When two layers of pseudomorphic Zn on Cu(100) is calculated with r2SCAN+rVV10 (remark: the added element's arrangement is assumed), the d-band center of surface-layer Zn relative to the Fermi level is -7.66 eV.